HfPdAgAl (#216) was studied in hybrid DFT (HSE06), where its formation energy from the elements equals -0.5 eV atom⁻¹. Fe₂Co₇Pd₃ (#8) was studied in hybrid DFT (HSE06) (remark: doubtful: it includes the strain energy of another functional's geometry), where its formation energy from the elements equals -0.1 eV atom⁻¹. VCuGa₂ (#123) was studied in DFT (PBEsol), where its formation energy from the elements equals -0.2 eV atom⁻¹. Al4PAsBiSb (Pm) was studied in hybrid DFT (HSE06) (remark: doubtful: it includes the strain energy of another functional's geometry), where its formation energy from the elements equals -0.3 eV atom⁻¹. Al₃Y₃AgCuZn (#174) was studied in DFT (r2SCAN), where its formation energy from the elements equals -0.5 eV atom⁻¹. InSbSeTe₂ (#166) (R3̄m configuration, 0% heteroatomic pairs) was studied in SOGGA11 (remark: doubtful: it includes the strain energy of another functional's geometry), where its formation energy from the elements equals -0.2 eV atom⁻¹. CPb₃ (#59) was studied in DFT (PBEsol), where its formation energy from the elements equals 0.9 eV atom⁻¹. Within DFT (r2SCAN), KAgPbSe2 (P2/c) is found to have a formation energy from the elements of -0.7 eV atom⁻¹. Within OFR2, GePb₃ (#59) (remark: doubtful: it includes the strain energy of another functional's geometry) is found to have a formation energy from the elements of 0.2 eV atom⁻¹. Within SevenNet-0+D3(BJ) (machine-learned potential), Al3GaP4S12Se4 (P1) is found to have a formation energy from the elements of -0.6 eV atom⁻¹. Within MACE-MPA-0 (machine-learned potential), TiSi₄C₅ (#160) is found to have a formation energy from the elements of -0.2 eV atom⁻¹. Within hybrid DFT (HSE06), MgSc₂Co (#123) is found to have a formation energy from the elements of -0.4 eV atom⁻¹.